Computed values

Formula; Space group; Case; Method; Result
tetragonal Ga4NiPa2Te2; I4/mmm; (001) slab; PET-MAD, on a structure that it relaxed and DFT didn't; "adsorption energy of atomic hydrogen with the structure optimized and evaluated by a machine-learning potential -0.20 eV; ΔE_ads of CO (ML potential for both geometry optimisation and energy) -0.91 eV; difference in adsorption energies (H minus CO) from geometry optimisation with a machine-learned force field 0.71 eV"
orthorhombic Os2PtRe2; Cmcm; (001) slab; PET-MAD, on a structure that it relaxed and DFT didn't; "adsorption energy of atomic hydrogen with the structure optimized and evaluated by a machine-learning potential -0.62 eV; adsorption energy of atomic nitrogen with the structure optimized and evaluated by a machine-learning potential -1.13 eV; MLIP adsorption energy difference (H minus N) at MLIP-optimized geometries 0.51 eV"
TiCu2P2; P-3m1; (0001) surface; learned potential, on a structure that it relaxed and DFT didn't; "adsorption energy of atomic hydrogen with the structure optimized and evaluated by a machine-learning potential 0.49 eV; ΔE_ads of OH (ML potential for both geometry optimisation and energy) 0.79 eV; difference in adsorption energies (H minus OH) from geometry optimisation with a machine-learned force field -0.30 eV"
orthorhombic rhodium germanide; Pnma; (011) slab; learned potential, on a structure that it relaxed and DFT didn't; "adsorption energy of atomic hydrogen with the structure optimized and evaluated by a machine-learning potential -0.33 eV; adsorption energy of atomic oxygen with the structure optimized and evaluated by a machine-learning potential 1.40 eV; MLIP adsorption energy difference (H minus O) at MLIP-optimized geometries -1.73 eV"
Hf2CuSb3; P-4m2; (001) surface; learned potential, on a structure that it relaxed and DFT didn't; "adsorption energy of atomic hydrogen with the structure optimized and evaluated by a machine-learning potential -0.10 eV; ΔE_ads of OH (ML potential for both geometry optimisation and energy) -0.28 eV; difference in adsorption energies (H minus OH) from geometry optimisation with a machine-learned force field 0.19 eV"
tetragonal CoNi2V; I4/mmm; (001) slab; learned potential, on a structure that it relaxed and DFT didn't; "adsorption energy of atomic hydrogen with the structure optimized and evaluated by a machine-learning potential -0.71 eV; adsorption energy of atomic nitrogen with the structure optimized and evaluated by a machine-learning potential -1.97 eV; MLIP adsorption energy difference (H minus N) at MLIP-optimized geometries 1.26 eV"
cubic Cu6GaZn; Fm-3m; (111) slab; learned potential, on a structure that it relaxed and DFT didn't; "adsorption energy of atomic hydrogen with the structure optimized and evaluated by a machine-learning potential -0.27 eV; ΔE_ads of CH3 (ML potential for both geometry optimisation and energy) 0.94 eV; difference in adsorption energies (H minus CH3) from geometry optimisation with a machine-learned force field -1.21 eV"
tetragonal N3Ta2; P-4m2; (001) slab; PET-MAD, on a structure that it relaxed and DFT didn't; adsorption energy of atomic hydrogen with the structure optimized and evaluated by a machine-learning potential -0.72 eV
HfSiS; P4/nmm; (001) surface; PET-MAD, on a structure that it relaxed and DFT didn't; adsorption energy of atomic hydrogen with the structure optimized and evaluated by a machine-learning potential 0.83 eV
NiAs-type cobalt monoantimonide; -; (10-11) slab; PET-MAD, on a structure that it relaxed and DFT didn't; "adsorption energy of atomic hydrogen with the structure optimized and evaluated by a machine-learning potential -0.25 eV; ΔE_ads of CO (ML potential for both geometry optimisation and energy) -1.90 eV; difference in adsorption energies (H minus CO) from geometry optimisation with a machine-learned force field 1.65 eV"
LiLaBi; P63/mmc; (10-11) surface; learned potential, on a structure that it relaxed and DFT didn't; "adsorption energy of atomic hydrogen with the structure optimized and evaluated by a machine-learning potential -1.28 eV; adsorption energy of atomic nitrogen with the structure optimized and evaluated by a machine-learning potential -3.00 eV; MLIP adsorption energy difference (H minus N) at MLIP-optimized geometries 1.72 eV"
PdAgGe; P-62m; (11-21) surface; PET-MAD, on a structure that it relaxed and DFT didn't; "adsorption energy of atomic hydrogen with the structure optimized and evaluated by a machine-learning potential -0.18 eV; adsorption energy of atomic sulfur with the structure optimized and evaluated by a machine-learning potential -0.75 eV; MLIP adsorption energy difference (H minus S) at MLIP-optimized geometries 0.58 eV"